formula, space group, case, theory, remark, result, experiment
La2SrP2Cl2, "Cc, no. 9", (001) in-plane biaxial strain of -0.5%, PBEsol, -, lattice parameter a 9.061 angstrom; lattice parameter b 12.56 angstrom; lattice constant c 7.473 angstrom; mass density 4.649 g cm⁻³; avg. NN distance r_NN 2.870 angstrom; shortest Cl–neighbor distance in the first coordination shell 2.897 angstrom, -
Co2InAs, P21, -, PBEsol, doubtful, lattice parameter a 4.773 angstrom; lattice constant c 4.947 angstrom, -
chalcopyrite AgInS2, I-42d, +2% biaxial strain in the (110) plane, PBEsol, -, lattice parameter a 5.798 angstrom; lattice constant c 11.55 angstrom; mass density 4.909 g cm⁻³; avg. NN distance r_NN 2.496 angstrom; shortest S–neighbor distance in the first coordination shell 2.486 angstrom; maximum distance from S to its first-shell neighbors 2.529 angstrom, "unstrained AgInS2 (chalcopyrite, I-42d): density = 5 g/cm³ (low-temperature form); unstrained AgInS2 (chalcopyrite, L.T., I-42d): a = 5.828, c = 11.19 Å (298 K)"
GeGa2Te4, R-3m, -1.5% uniaxial strain along [0001], rev-vdW-DF2, -, lattice parameter a 4.106 angstrom; lattice constant c 38.53 angstrom; mass density 6.398 g cm⁻³; avg. NN distance r_NN 2.819 angstrom; shortest Ga–neighbor distance in the first coordination shell 2.749 angstrom; maximum distance from Ga to its first-shell neighbors 3.055 angstrom, -